Relaxed structures from a DFT study of interstitial Ru in GaAlSb2 (P-4m2)

They can include metastable forms and reference structures, such as a clean host or a free molecule. Learned potentials proposed many of the starting structures, and made any amorphous part.

A periodic cell (Al12Ga12RuSb24, charge +2), relaxed in r2SCAN+rVV10 with forces of up to 0.12 eV/Å left:
49
Lattice="-4.3383 -8.6766 -6.1288 4.3383 -8.6766 6.1288 -8.6766 4.3383 6.1288" pbc="T T T"
Al -6.501 -6.569 -3.054
Al -2.185 -10.851 -2.993
Sb -6.486 -4.356 -1.569
Sb -2.185 -13.025 -1.479
Sb -6.59 -8.668 -1.465
Sb -2.199 -8.624 -1.549
Sb -2.165 -4.303 -1.51
Ga -8.651 -4.368 -0.063
Ga -4.356 -13.013 0.027
Ga -4.404 -8.697 -0.001
Ga -4.344 -4.356 0.001
Sb -0.029 -10.855 1.523
Sb -4.366 -10.849 1.533
Sb -8.761 -6.48 1.54
Sb -4.368 -6.519 1.51
Sb -0.054 -6.506 1.517
Ru -10.857 -4.354 1.546
Sb -8.69 -2.218 1.489
Sb -4.342 -2.192 1.515
Sb 0.061 -15.214 1.552
Sb 0.009 -2.114 1.557
Al -6.514 -10.828 3.107
Al -2.199 -10.831 3.064
Al 2.158 -10.826 3.06
Al -6.539 -6.465 3.058
Al -2.214 -6.521 3.077
Al 2.128 -6.486 3.064
Al -6.507 -2.239 3.079
Al -10.801 -2.129 3.084
Al -2.198 -2.137 3.117
Sb -2.21 -8.686 4.624
Sb 2.075 -8.657 4.611
Sb -6.537 -8.642 4.581
Sb -2.152 -4.341 4.599
Sb -6.544 -0.046 4.584
Sb -6.582 -13.026 4.651
Sb -6.469 -4.355 4.654
Ga -8.656 -8.684 6.12
Ga -4.395 -8.662 6.116
Ga 4.237 -8.672 6.104
Ga -8.656 -4.35 6.11
Ga -8.667 0.013 6.129
Ga -0.07 -8.68 6.168
Ga -4.285 -4.342 6.159
Ga -4.437 -0.023 6.15
Sb -4.326 -6.511 7.689
Sb 0.004 -6.503 7.669
Sb -4.356 -2.176 7.699
Al -2.15 -6.541 9.23

A periodic cell (Al12Ga12RuSb24, charge +4, atomic moments summing to 1.7 μB), relaxed in r2SCAN+rVV10 with forces of up to 0.13 eV/Å left:
49
Lattice="-4.3383 -8.6766 -6.1288 4.3383 -8.6766 6.1288 -8.6766 4.3383 6.1288" pbc="T T T"
Ru -4.149 -8.643 -3.391
Al -6.512 -6.534 -3.065
Sb -2.202 -12.937 -1.599
Sb -2.187 -4.418 -1.615
Sb -6.348 -8.692 -1.49
Sb -6.428 -4.362 -1.531
Sb -2.272 -8.706 -1.354
Ga -8.613 -4.347 -0.051
Ga -4.304 -13.004 0.007
Ga -8.667 -8.67 0.013
Ga -4.282 -4.364 -0.009
Ga -12.967 -4.349 -0.022
Ga -4.334 -8.704 0.262
Sb -0.058 -15.027 1.42
Sb -0.077 -2.298 1.432
Sb -8.655 -6.477 1.505
Sb -8.67 -2.213 1.504
Sb -4.312 -2.157 1.472
Sb -4.341 -10.935 1.631
Sb 0.01 -10.809 1.561
Sb -4.335 -6.456 1.596
Sb -0.001 -6.515 1.551
Al -10.879 -6.383 2.955
Al -10.874 -2.342 2.976
Al -6.489 -2.181 3.01
Al -6.535 -10.869 3.099
Al -2.149 -10.846 3.096
Al -6.519 -6.498 3.075
Al -2.165 -6.514 3.096
Al -2.215 -2.182 3.08
Sb -6.413 0.011 4.535
Sb -6.476 -13.041 4.633
Sb -6.431 -8.683 4.595
Sb -2.155 -8.685 4.626
Sb 2.207 -8.658 4.608
Sb -6.463 -4.318 4.572
Sb -2.123 -4.344 4.624
Ga -8.659 -8.424 5.926
Ga -8.639 -0.212 5.92
Ga 0.025 -8.668 6.092
Ga -8.556 -4.322 6.12
Ga -4.316 -4.346 6.114
Ga -4.31 -8.683 6.159
Sb -4.308 -6.503 7.635
Sb 0.037 -6.522 7.628
Sb -4.292 -2.182 7.621
Al -6.456 -6.508 9.175
Al -2.149 -6.484 9.151
Al -6.46 -2.138 9.152

A periodic cell (Al12Ga12RuSb24, charge +4, atomic moments summing to 3 μB), relaxed in r2SCAN+rVV10:
49
Lattice="-4.3383 -8.6766 -6.1288 4.3383 -8.6766 6.1288 -8.6766 4.3383 6.1288" pbc="T T T"
Ru -4.385 -8.666 -3.172
Al -6.451 -6.51 -3.086
Sb -2.195 -13.016 -1.562
Sb -2.196 -4.352 -1.554
Sb -2.173 -8.689 -1.485
Sb -6.456 -4.354 -1.518
Sb -6.482 -8.661 -1.42
Ga -4.312 -13.031 0.005
Ga -8.641 -4.335 -0.048
Ga -4.314 -4.316 0.01
Ga -4.3 -8.684 0.13
Sb 0.033 -15.12 1.409
Sb 0.011 -2.227 1.416
Sb -8.66 -6.47 1.512
Sb -4.315 -6.466 1.549
Sb -8.654 -2.198 1.505
Sb -4.3 -2.138 1.525
Sb -4.303 -10.895 1.55
Sb 0.01 -10.858 1.559
Sb 0.001 -6.511 1.557
Al -6.491 -10.846 3.042
Al -10.844 -6.511 3.017
Al -6.5 -6.522 3.048
Al -10.827 -2.192 3.023
Al -6.486 -2.19 3.03
Al -2.152 -10.843 3.083
Al -2.16 -6.505 3.087
Al -2.128 -2.151 3.056
Sb -6.476 0.012 4.538
Sb -6.466 -13.019 4.584
Sb -6.441 -8.691 4.589
Sb -2.155 -8.678 4.623
Sb 2.156 -8.682 4.582
Sb -6.471 -4.347 4.575
Sb -2.122 -4.315 4.61
Ga -8.657 -8.504 5.955
Ga -8.663 -0.176 5.971
Ga -4.308 -8.681 6.14
Ga 0.01 -8.674 6.112
Ga -4.304 -4.353 6.092
Ga -8.539 -4.346 6.171
Ga -4.448 -0.005 6.196
Sb -4.3 -6.501 7.626
Sb 0.058 -6.526 7.646
Sb -4.298 -2.204 7.632
Al -2.134 -6.489 9.138
Al -6.447 -6.514 9.155
Al -6.46 -2.174 9.154
Ga -4.319 -4.343 12.128

A periodic cell (Al12Ga12RuSb24, atomic moments summing to 1.8 μB), relaxed in r2SCAN+rVV10 with forces of up to 0.10 eV/Å left:
49
Lattice="-4.3383 -8.6766 -6.1288 4.3383 -8.6766 6.1288 -8.6766 4.3383 6.1288" pbc="T T T"
Al -6.519 -6.514 -3.049
Sb -2.171 -12.993 -1.537
Sb -6.515 -8.675 -1.517
Sb -2.156 -8.671 -1.517
Sb -2.168 -4.358 -1.538
Sb -6.517 -4.338 -1.517
Ga -0.008 -17.34 0.006
Ga -4.33 -13.012 0.001
Ga -4.341 -8.682 -0.001
Ga -8.688 -4.35 0.003
Ga -4.331 -4.344 -0.002
Sb -0.014 -15.149 1.527
Sb -4.335 -10.846 1.522
Sb 0.005 -10.844 1.529
Sb -8.669 -6.539 1.523
Sb -4.333 -6.51 1.519
Sb 0.009 -6.501 1.529
Ru -10.871 -4.347 1.498
Sb -8.667 -2.159 1.519
Sb -4.331 -2.178 1.518
Sb -0.012 -2.181 1.523
Al -10.847 -2.191 3.047
Al -6.503 -10.836 3.064
Al -2.171 -10.843 3.069
Al -10.844 -6.485 3.052
Al -6.498 -6.498 3.066
Al -2.165 -6.505 3.064
Al 2.175 -6.499 3.074
Al -6.498 -2.196 3.068
Al -2.172 -2.158 3.081
Sb -6.522 -13.023 4.565
Sb -6.509 -8.671 4.591
Sb -2.162 -8.673 4.601
Sb 2.168 -8.678 4.608
Sb -6.491 -4.346 4.611
Sb -2.16 -4.337 4.601
Sb -6.508 -0.02 4.588
Ga -8.674 -8.656 6.112
Ga -4.344 -8.676 6.11
Ga -0.001 -8.682 6.138
Ga -8.651 -4.332 6.141
Ga -4.321 -4.349 6.138
Ga -8.671 -0.006 6.115
Ga -4.354 -0.024 6.121
Sb -4.336 -6.521 7.65
Sb 0.003 -6.51 7.647
Sb -4.336 -2.182 7.655
Al -6.5 -6.516 9.199
Al -2.164 -6.533 9.189

A periodic cell (Al12Ga12RuSb24, charge -2), relaxed in r2SCAN+rVV10:
49
Lattice="-4.3383 -8.6766 -6.1288 4.3383 -8.6766 6.1288 -8.6766 4.3383 6.1288" pbc="T T T"
Al -2.269 -10.829 -3.071
Al -6.495 -6.43 -3.03
Sb -2.212 -4.638 -1.698
Sb -2.202 -13.024 -1.56
Sb -6.496 -8.591 -1.476
Sb -2.191 -8.727 -1.448
Sb -6.514 -4.309 -1.441
Ga -0.165 -4.308 -0.063
Ga -4.322 -12.969 0.035
Ga -0.047 -12.922 -0.008
Ga -4.232 -4.261 -0.038
Ga -8.663 -8.622 0.059
Ga -4.332 -8.593 0.068
Ga -0.029 -8.63 0.067
Ga -8.626 -4.288 0.143
Ru -10.837 -5.366 0.748
Sb -0.044 -15.084 1.504
Sb 0.008 -6.444 1.532
Sb -0.155 -2.196 1.515
Sb -4.342 -10.771 1.561
Sb -0.008 -10.806 1.572
Sb -4.306 -6.406 1.564
Sb -8.634 -2.054 1.615
Sb -4.336 -2.119 1.568
Sb -8.618 -6.59 1.711
Al -10.857 -3.446 2.172
Al -2.184 -10.822 3.13
Al -6.517 -10.666 3.089
Al 2.159 -6.558 3.093
Al -2.139 -6.459 3.104
Al -6.435 -6.344 3.144
Al -2.19 -2.081 3.146
Al -6.486 -2.022 3.147
Al 2.15 -10.996 3.155
Sb -6.39 -12.877 4.457
Sb 2.207 -8.759 4.591
Sb -2.138 -8.63 4.645
Sb -6.493 -8.535 4.656
Sb -2.173 -4.284 4.654
Sb -6.511 -4.201 4.686
Sb -6.524 0.145 4.697
Ga -8.635 -12.918 6.093
Ga -4.315 -8.624 6.17
Ga 0.064 -8.644 6.153
Ga -4.33 -4.307 6.204
Sb -4.363 -6.478 7.702
Sb 0.018 -6.474 7.674
Sb -4.339 -2.126 7.684
Al -2.163 -6.429 9.191

A periodic cell (Al12Ga12RuSb24, charge -4), relaxed in r2SCAN+rVV10 with forces of up to 0.11 eV/Å left:
49
Lattice="-4.3383 -8.6766 -6.1288 4.3383 -8.6766 6.1288 -8.6766 4.3383 6.1288" pbc="T T T"
Al -6.431 -6.51 -3.144
Sb -2.309 -12.909 -1.655
Sb -2.228 -8.538 -1.59
Sb -6.522 -4.345 -1.57
Sb -2.219 -4.317 -1.571
Sb -6.488 -8.66 -1.543
Ga -0.134 -12.981 -0.158
Ga -4.312 -8.732 0.027
Ga -8.661 -8.647 0.014
Ga -4.375 -4.393 0.007
Ga -8.642 -4.167 0.036
Sb 0.04 -15.152 1.341
Sb -0.064 -6.519 1.431
Sb -4.274 -2.151 1.448
Sb -0.094 -10.866 1.48
Sb -8.613 -6.49 1.542
Sb -0.041 -2.147 1.479
Sb -4.436 -10.893 1.569
Sb -4.419 -6.557 1.574
Al -6.573 -1.202 2.333
Sb -8.311 -3.155 2.455
Al -10.672 -2.022 2.824
Al -6.697 -10.76 3.023
Al 2.11 -10.819 3.011
Al -2.187 -6.542 3.04
Al -10.851 -6.366 2.986
Al -2.213 -10.803 3.078
Al -2.178 -2.175 3.083
Al -6.522 -6.605 3.29
Sb 2.094 -8.589 4.446
Sb -6.595 -12.839 4.628
Sb -2.295 -8.66 4.646
Sb -2.257 -4.375 4.609
Sb -6.434 -4.297 4.593
Sb -6.471 0.108 4.622
Sb -6.461 -8.843 4.799
Ga -0.019 -8.679 6.012
Ga 4.203 -8.681 6.034
Ga -8.672 -4.397 6.026
Ga -0.07 -4.358 6.115
Ga -8.703 0.016 6.069
Ga -4.427 -4.545 6.207
Ru -5.779 -10.9 6.592
Ga -4.017 -9.226 6.783
Sb -4.405 -2.219 7.495
Sb -0.026 -6.538 7.645
Sb -4.32 -6.654 7.735
Al -6.549 -2.069 9.058
Al -2.17 -6.378 9.29

A periodic cell (Al12Ga12RuSb24, charge -3, atomic moments summing to 0.4 μB), relaxed in r2SCAN+rVV10:
49
Lattice="-4.3383 -8.6766 -6.1288 4.3383 -8.6766 6.1288 -8.6766 4.3383 6.1288" pbc="T T T"
Al -2.283 -10.77 -3.075
Al -6.514 -6.411 -3.016
Sb -2.237 -4.631 -1.724
Sb -2.211 -12.986 -1.57
Sb -6.46 -8.607 -1.51
Sb -2.183 -8.693 -1.414
Sb -6.554 -4.303 -1.402
Ga -0.175 -4.347 -0.094
Ga -4.327 -12.981 0.039
Ga -0.051 -12.907 -0.018
Ga -8.633 -8.657 0.029
Ga -4.245 -4.258 -0.049
Ga -4.319 -8.589 0.096
Ga -0.014 -8.639 0.095
Ga -8.647 -4.247 0.234
Ru -10.824 -5.318 0.789
Sb -0.055 -15.034 1.53
Sb 0.009 -6.444 1.532
Sb -0.14 -2.236 1.457
Sb -4.361 -10.788 1.567
Sb -0.012 -10.818 1.584
Sb -4.326 -6.39 1.576
Sb -4.329 -2.138 1.57
Sb -8.64 -1.986 1.647
Sb -8.644 -6.645 1.685
Al -10.856 -3.411 2.197
Al -2.196 -10.837 3.133
Al -6.541 -10.72 3.095
Al -2.142 -6.454 3.098
Al 2.16 -6.537 3.096
Al -6.476 -6.367 3.127
Al -2.149 -2.097 3.107
Al 2.158 -10.974 3.158
Al -6.475 -2.026 3.151
Sb -6.348 -12.919 4.448
Sb 2.252 -8.736 4.597
Sb -6.494 -8.564 4.639
Sb -2.118 -8.632 4.633
Sb -2.176 -4.283 4.652
Sb -6.527 -4.224 4.665
Sb -6.514 0.136 4.693
Ga -8.589 -12.885 6.136
Ga 0.097 -8.66 6.149
Ga -4.305 -8.618 6.152
Ga -4.347 -4.315 6.187
Sb -4.372 -6.477 7.678
Sb 0.008 -6.491 7.672
Sb -4.351 -2.151 7.666
Al -2.178 -6.445 9.179

A periodic cell (Al12Ga12RuSb24, charge -1, atomic moments summing to 0.9 μB), relaxed in r2SCAN+rVV10 with forces of up to 0.11 eV/Å left:
49
Lattice="-4.3383 -8.6766 -6.1288 4.3383 -8.6766 6.1288 -8.6766 4.3383 6.1288" pbc="T T T"
Al -2.258 -6.347 -3.074
Al -6.569 -6.415 -3.008
Sb -2.167 -12.778 -1.679
Sb -6.443 -8.676 -1.603
Sb -2.155 -8.556 -1.609
Sb -2.198 -4.217 -1.52
Sb -6.684 -4.297 -1.399
Ga -4.276 -12.971 -0.058
Ga -4.293 -8.675 -0.04
Ga -4.401 -4.301 -0.024
Ga -8.896 -4.594 0.276
Sb -0.114 -14.999 1.527
Sb -4.318 -10.828 1.508
Sb -0.025 -10.78 1.503
Sb -8.422 -6.843 1.516
Sb -4.239 -6.493 1.48
Sb 0.056 -6.426 1.467
Ru -11.111 -4.043 1.485
Sb -4.336 -2.15 1.519
Sb 0.038 -2.079 1.46
Sb -8.733 -2.238 1.583
Al -10.652 -6.233 2.771
Al 2.15 -10.756 3.037
Al -2.091 -6.483 3.036
Al -2.117 -2.159 3.012
Al -6.466 -10.899 3.078
Al -2.175 -10.858 3.098
Al -6.331 -6.607 3.091
Al -6.515 -2.242 3.068
Sb -6.572 -13.048 4.626
Sb -6.476 -8.743 4.631
Sb -2.18 -8.654 4.591
Sb 2.103 -8.557 4.56
Sb -6.473 -4.413 4.59
Sb -2.141 -4.32 4.576
Sb -6.45 -0.052 4.576
Ga -8.723 -8.57 6.048
Ga -4.241 -0.228 6.049
Ga -0.033 -8.645 6.142
Ga 4.207 -8.535 6.112
Ga -4.305 -4.455 6.123
Ga -8.669 -4.276 6.088
Ga -8.64 0.092 6.07
Ga -4.329 -8.783 6.158
Sb -0.011 -6.455 7.632
Sb -4.335 -6.596 7.66
Sb -4.293 -2.307 7.65
Al -2.163 -6.532 9.21
Al -6.475 -2.027 9.166

A periodic cell (Al12Ga12RuSb24, charge +1, atomic moments summing to 0.9 μB), relaxed in r2SCAN+rVV10 with forces of up to 0.13 eV/Å left:
49
Lattice="-4.3383 -8.6766 -6.1288 4.3383 -8.6766 6.1288 -8.6766 4.3383 6.1288" pbc="T T T"
Al -2.196 -10.804 -2.981
Al -6.497 -6.552 -3.043
Al -2.148 -6.541 -3.004
Sb -2.163 -13.012 -1.494
Sb -6.563 -8.661 -1.455
Sb -6.499 -4.351 -1.531
Sb -2.156 -4.342 -1.498
Sb -2.192 -8.663 -1.447
Ga -8.715 -4.362 -0.087
Ga -4.34 -13.016 0.011
Ga -4.336 -4.348 0.012
Ga -4.389 -8.676 0.05
Ga 0.004 -8.673 0.051
Sb -4.352 -10.857 1.532
Sb -8.776 -6.477 1.528
Sb -4.39 -6.496 1.547
Ru -10.869 -4.348 1.535
Sb -8.731 -2.219 1.495
Sb -4.352 -2.181 1.53
Sb 0.056 -15.214 1.556
Sb -0.004 -10.867 1.552
Sb -0.03 -6.49 1.557
Sb 0.011 -2.111 1.564
Al -6.533 -10.822 3.037
Al 2.176 -10.859 3.078
Al -2.188 -10.844 3.076
Al -6.573 -6.452 3.07
Al -2.214 -6.507 3.087
Al 2.145 -6.496 3.092
Al -6.541 -2.229 3.068
Al -2.195 -2.126 3.117
Sb -6.547 -13.024 4.524
Sb -6.546 -8.658 4.554
Sb -2.191 -8.685 4.62
Sb 2.141 -8.683 4.616
Sb -2.163 -4.332 4.607
Sb -6.557 -0.026 4.562
Sb -6.518 -4.341 4.654
Ga -8.649 -8.685 6.132
Ga -4.401 -8.687 6.09
Ga -4.322 -4.341 6.14
Ga -8.66 0.021 6.15
Ga -4.44 -0.001 6.127
Ga -0.026 -8.687 6.151
Sb -4.348 -6.532 7.642
Sb 0.019 -6.513 7.651
Sb -4.382 -2.166 7.659
Al -2.168 -6.548 9.159
Ga -4.34 -4.332 12.21

A periodic cell (Al12Ga12RuSb24, charge +3, atomic moments summing to 1 μB), relaxed in r2SCAN+rVV10 with forces of up to 0.20 eV/Å left:
49
Lattice="-4.3383 -8.6766 -6.1288 4.3383 -8.6766 6.1288 -8.6766 4.3383 6.1288" pbc="T T T"
Ru -3.752 -8.73 -3.44
Al -6.636 -6.435 -3.072
Sb -2.156 -12.959 -1.562
Sb -6.36 -8.658 -1.622
Sb -2.168 -4.44 -1.573
Sb -6.487 -4.302 -1.523
Sb -2.198 -8.702 -1.268
Ga -4.318 -12.975 -0.035
Ga -8.597 -8.688 -0.044
Ga -4.314 -4.353 -0.033
Ga -12.952 -4.346 -0.012
Ga -8.635 -4.337 -0.008
Ga -4.381 -8.67 0.164
Sb -0.152 -15.094 1.514
Sb -8.634 -6.508 1.488
Sb -0.109 -2.319 1.468
Sb -8.674 -2.182 1.509
Sb -4.371 -2.158 1.462
Sb -4.36 -10.891 1.575
Sb 0.017 -10.851 1.581
Sb -4.352 -6.453 1.558
Sb 0.026 -6.529 1.568
Al -10.822 -6.42 2.973
Al -10.854 -2.336 2.981
Al -6.511 -2.168 3.022
Al -2.261 -2.19 3.039
Al -6.533 -10.863 3.081
Al -2.18 -10.814 3.072
Al -6.511 -6.508 3.078
Al -2.176 -6.496 3.066
Sb -6.473 -13.029 4.626
Sb -6.447 -8.688 4.597
Sb -2.162 -8.656 4.604
Sb 2.208 -8.675 4.634
Sb -6.446 -4.32 4.565
Sb -2.149 -4.332 4.593
Sb -6.414 0.01 4.551
Ga -8.627 -8.533 6.018
Ga -8.606 -0.199 5.97
Ga -4.31 -8.667 6.145
Ga 0.01 -8.653 6.099
Ga -4.309 -4.346 6.121
Ga -8.505 -4.354 6.153
Sb -4.35 -6.502 7.644
Sb -0.057 -6.48 7.603
Sb -4.305 -2.172 7.613
Al -6.471 -6.536 9.214
Al -2.199 -6.485 9.164
Al -6.441 -2.149 9.181

A periodic cell (Al12Ga12RuSb24, charge +3, atomic moments summing to 2.3 μB), relaxed in r2SCAN+rVV10:
49
Lattice="-4.3383 -8.6766 -6.1288 4.3383 -8.6766 6.1288 -8.6766 4.3383 6.1288" pbc="T T T"
Ru -4.221 -8.632 -3.399
Al -6.432 -6.553 -3.077
Sb -2.218 -12.949 -1.606
Sb -2.197 -4.415 -1.619
Sb -6.427 -4.382 -1.521
Sb -6.359 -8.686 -1.448
Sb -2.287 -8.699 -1.382
Ga -4.296 -13.023 0.027
Ga -8.671 -8.66 0.018
Ga -4.277 -4.351 0.003
Ga -8.614 -4.349 -0.045
Ga -4.323 -8.698 0.277
Sb -0.021 -15.023 1.358
Sb -0.06 -2.299 1.4
Sb 0.002 -10.82 1.541
Sb -8.674 -6.471 1.524
Sb -0.013 -6.5 1.541
Sb -8.675 -2.217 1.516
Sb -4.294 -2.161 1.507
Sb -4.326 -10.937 1.639
Sb -4.326 -6.445 1.614
Al -10.907 -6.402 2.969
Al -10.901 -2.311 2.97
Al -6.481 -2.185 3.014
Al -6.527 -10.87 3.093
Al -2.135 -10.865 3.108
Al -6.521 -6.481 3.075
Al -2.155 -6.5 3.116
Al -2.153 -2.163 3.08
Sb -6.42 0.002 4.535
Sb -6.477 -13.043 4.625
Sb -6.427 -8.673 4.58
Sb -2.147 -8.69 4.63
Sb 2.18 -8.672 4.581
Sb -6.476 -4.313 4.592
Sb -2.123 -4.324 4.643
Ga -8.665 -8.433 5.899
Ga -8.65 -0.188 5.909
Ga 0.028 -8.68 6.112
Ga -8.594 -4.317 6.119
Ga -4.316 -4.343 6.12
Ga -4.305 -8.694 6.156
Sb -4.3 -6.508 7.635
Sb -4.3 -2.175 7.632
Sb 0.068 -6.535 7.654
Al -2.13 -6.492 9.148
Al -6.472 -2.148 9.144
Al -6.46 -6.52 9.154
Ga -4.316 -4.345 12.195

A periodic cell (Al12Ga12RuSb24, charge +3, atomic moments summing to 3.6 μB), relaxed in r2SCAN+rVV10:
49
Lattice="-4.3383 -8.6766 -6.1288 4.3383 -8.6766 6.1288 -8.6766 4.3383 6.1288" pbc="T T T"
Ru -4.316 -8.631 -3.142
Al -6.459 -6.506 -3.074
Sb -2.187 -13.002 -1.561
Sb -2.194 -4.359 -1.561
Sb -6.5 -8.672 -1.464
Sb -2.112 -8.689 -1.476
Sb -6.461 -4.345 -1.531
Ga -4.308 -13.039 0.015
Ga -8.646 -4.335 -0.045
Ga -4.318 -4.316 0.006
Ga -4.303 -8.686 0.078
Sb 0.011 -15.108 1.39
Sb -0.01 -2.224 1.43
Sb -4.307 -10.881 1.525
Sb -8.664 -6.473 1.506
Sb -4.317 -6.482 1.516
Sb -8.673 -2.197 1.502
Sb -4.318 -2.145 1.513
Sb 0.017 -10.851 1.563
Sb 0.011 -6.502 1.556
Al -6.488 -10.85 3.046
Al -10.852 -6.498 3.024
Al -6.496 -6.533 3.04
Al -10.851 -2.202 3.03
Al -6.502 -2.188 3.032
Al -2.16 -10.839 3.078
Al -2.167 -6.516 3.076
Al -2.159 -2.174 3.066
Sb -6.481 0.006 4.536
Sb -6.473 -13.019 4.58
Sb -6.438 -8.69 4.58
Sb -2.158 -8.679 4.613
Sb 2.163 -8.676 4.584
Sb -6.457 -4.352 4.556
Sb -2.118 -4.336 4.603
Ga -8.648 -8.502 5.974
Ga -8.665 -0.149 5.995
Ga -4.308 -8.683 6.145
Ga 0.009 -8.675 6.112
Ga -4.3 -4.358 6.097
Ga -8.492 -4.342 6.205
Ga -4.452 -0.006 6.205
Sb -4.303 -6.505 7.625
Sb 0.052 -6.531 7.646
Sb -4.298 -2.206 7.627
Al -6.445 -6.511 9.173
Al -2.139 -6.49 9.152
Al -6.456 -2.166 9.171
Ga -4.318 -4.348 12.167

A periodic cell (Al12Ga12RuSb24, charge +2), relaxed in r2SCAN+rVV10 with forces of up to 0.20 eV/Å left:
49
Lattice="-4.3383 -8.6766 -6.1288 4.3383 -8.6766 6.1288 -8.6766 4.3383 6.1288" pbc="T T T"
Al -2.221 -10.854 -3.054
Al -6.608 -6.578 -3.109
Al -2.224 -6.541 -3.101
Sb -6.642 -4.378 -1.565
Sb -2.21 -4.364 -1.579
Sb -2.192 -13.026 -1.536
Sb -6.557 -8.717 -1.521
Sb -2.21 -8.691 -1.538
Ga -4.394 -4.321 -0.07
Ga -0.037 -13.076 0.002
Ga -4.374 -8.657 -0.004
Ga -0.047 -8.682 -0.017
Ga -0.062 -4.363 -0.02
Ga -8.737 -4.395 0.057
Sb -0.07 -15.204 1.536
Sb -4.416 -10.896 1.491
Sb -0.023 -10.871 1.482
Sb -4.398 -6.487 1.462
Sb -0.057 -6.525 1.502
Sb -4.339 -2.219 1.512
Sb -0.006 -2.188 1.484
Sb -8.701 -2.11 1.477
Sb -8.707 -6.537 1.572
Al -2.216 -10.915 2.968
Al 2.141 -10.874 3.036
Al -2.247 -6.524 3.005
Al -6.505 -2.199 3.032
Al -2.156 -2.201 3.04
Al -6.552 -10.834 3.051
Al -6.494 -6.508 3.053
Al 2.092 -6.51 3.056
Ru -4.377 -10.922 4.463
Sb -2.245 -8.743 4.542
Sb 2.144 -8.701 4.546
Sb -6.513 -13.007 4.593
Sb -6.468 -8.687 4.635
Sb -2.188 -4.371 4.589
Sb -6.539 -4.347 4.608
Sb -6.569 -0.016 4.58
Ga -0.024 -8.789 6.076
Ga 4.278 -8.666 6.135
Ga -0.02 -4.435 6.112
Ga -4.343 -4.288 6.117
Ga -4.391 0.007 6.115
Ga -4.315 -8.573 6.176
Sb -0.053 -6.61 7.579
Sb -4.34 -6.426 7.671
Sb -4.397 -2.14 7.674
Al -2.156 -6.519 9.169

A periodic cell (Al12Ga12RuSb24, charge -1, atomic moments summing to 1 μB), relaxed in r2SCAN+rVV10 with forces of up to 0.18 eV/Å left:
49
Lattice="-4.3383 -8.6766 -6.1288 4.3383 -8.6766 6.1288 -8.6766 4.3383 6.1288" pbc="T T T"
Al -2.201 -6.492 -3.082
Al -6.481 -6.429 -3.023
Sb -2.174 -8.698 -1.671
Sb -2.172 -13.012 -1.584
Sb -6.526 -8.699 -1.607
Sb -2.191 -4.316 -1.564
Sb -6.483 -4.173 -1.616
Ga -4.399 -8.695 -0.099
Ga -0.005 -17.337 -0.002
Ga -0.039 -12.977 -0.018
Ga -8.62 -4.318 -0.041
Ga -4.354 -4.341 -0.033
Ru -2.22 -8.803 1.175
Sb -0.02 -15.155 1.496
Sb -4.341 -10.843 1.493
Sb -0.042 -10.808 1.493
Sb -8.621 -6.516 1.477
Sb -4.315 -6.54 1.472
Sb 0.013 -6.535 1.457
Sb 0 -2.183 1.484
Sb -8.691 -2.202 1.567
Sb -4.278 -2.224 1.569
Al -2.154 -6.95 3
Al -10.814 -6.53 2.978
Al -6.458 -6.546 3.045
Al -6.481 -10.814 3.068
Al 2.088 -10.775 3.093
Al -2.194 -10.485 3.076
Al -2.12 -2.286 3.103
Al -6.481 -2.171 3.062
Sb -2.13 -4.55 4.492
Sb -6.498 -12.987 4.611
Sb -6.492 -8.668 4.641
Sb 2.126 -8.634 4.645
Sb -6.444 -4.361 4.563
Sb -6.5 0.004 4.593
Sb -2.168 -8.678 4.971
Ga -8.645 -4.336 6.002
Ga -4.256 -4.368 6.085
Ga -0.011 -4.338 6.083
Ga -8.702 -0.007 6.089
Ga -4.321 -0.017 6.11
Ga -4.409 -8.657 6.303
Ga 0.069 -8.658 6.32
Sb -4.31 -2.194 7.626
Sb -4.39 -6.446 7.729
Sb 0.035 -6.438 7.712
Al -2.17 -6.482 9.212
Al -6.508 -2.184 9.158

A periodic cell (Al12Ga12RuSb24, charge -1, atomic moments summing to 0.9 μB), relaxed in r2SCAN+rVV10 with forces of up to 0.17 eV/Å left:
49
Lattice="-4.3383 -8.6766 -6.1288 4.3383 -8.6766 6.1288 -8.6766 4.3383 6.1288" pbc="T T T"
Ga -4.297 -8.658 -6.066
Al -2.114 -10.892 -2.986
Al -6.471 -6.494 -3.034
Al -2.125 -6.524 -2.94
Sb -6.483 -8.683 -1.514
Sb -2.129 -8.708 -1.466
Sb -6.505 -4.345 -1.483
Sb -1.985 -13.055 -1.433
Sb -2.12 -4.347 -1.431
Ga -4.239 -13.066 -0.017
Ga -4.314 -8.706 0.026
Ga -8.747 -4.332 -0.049
Ga -4.317 -4.332 0.032
Ga 0.034 -4.337 0.105
Sb -8.732 -6.518 1.447
Sb -4.287 -10.904 1.502
Sb -4.301 -6.514 1.513
Sb -8.719 -2.217 1.543
Sb 0.082 -15.176 1.601
Sb 0.057 -10.837 1.597
Sb 0.046 -6.533 1.6
Sb -4.338 -2.172 1.574
Sb 0.054 -2.156 1.602
Al -6.533 -10.946 2.897
Al -6.536 -6.485 2.912
Al -2.15 -10.859 3.109
Al -2.159 -6.554 3.109
Al -6.54 -2.179 3.065
Al -2.149 -2.185 3.095
Al 2.204 -10.859 3.16
Sb -6.509 -8.715 4.285
Sb -6.552 -13.028 4.541
Sb -6.537 -4.392 4.543
Sb -2.119 -4.368 4.618
Sb -6.534 -0.028 4.614
Sb -2.24 -8.707 4.689
Sb 2.186 -8.693 4.682
Ga -4.566 -8.736 6.066
Ga -4.369 -4.446 6.057
Ga -4.343 -0.042 6.104
Ga -8.342 -8.671 6.186
Ga -0.016 -8.692 6.171
Ga -8.627 -4.353 6.18
Sb -4.389 -2.261 7.557
Sb -4.379 -6.559 7.661
Sb 0.021 -6.524 7.685
Ru -6.357 -8.708 7.922
Al -2.194 -6.556 9.183
Al -6.448 -2.191 9.257
